Computed values

AuCu (#141) | OFR2 (remark: doubtful: it includes the strain energy of another functional's geometry) | formation energy from the elements: -0.03 eV atom⁻¹ [lab value: AuCu (phase not stated): formation enthalpy = -4.46 kcal/mol, or -0.0967 eV/atom (298.15 K)]
TiPdSn (P63/mmc) | optB88-vdW | formation energy from the elements: -0.50 eV atom⁻¹
YAuS2 (#166) | PET-OMAD-S (machine-learned potential) | formation energy from the elements: -1.28 eV atom⁻¹
RhIn2 (I4/mcm) | AM05 | formation energy from the elements: -0.32 eV atom⁻¹
Rb5CuSb2 (#166) | DFT (LDA) (remark: doubtful: it includes the strain energy of another functional's geometry) | formation energy from the elements: -0.35 eV atom⁻¹
Nb4CN3 (#38) | r2SCAN+SOC | formation energy from the elements: -1.09 eV atom⁻¹
FeCu2Ga4 (#139) | hybrid DFT (HSE06) (remark: doubtful: a missing or small moment may come from starting with too little spin, or none) | formation energy from the elements: 0.10 eV atom⁻¹
MoCu3 (#221) | DFT (r2SCAN) (remark: not the ground state) | formation energy from the elements: 0.50 eV atom⁻¹
CoAgGaSe2S (#1) | PET-OMat-S (machine-learned potential) (remark: not the ground state) | formation energy from the elements: -0.32 eV atom⁻¹
AuCuCl6 (#148) | rev-vdW-DF2 | formation energy from the elements: -0.42 eV atom⁻¹
Zr2TaAuN (#123) | MACE-MPA-0 (machine-learned potential) | formation energy from the elements: -0.86 eV atom⁻¹
NaZnP (#187) | DFT (r2SCAN) | formation energy from the elements: -0.52 eV atom⁻¹